{"formula": "TiGeO4", "sg": "I-4m2", "xc": "DFT (LDA)", "remark": "doubtful: it includes the strain energy of another functional's geometry", "mixing energy relative to TiO₂ and GeO₂ in the I41/amd structure [meV atom⁻¹]": 11.55}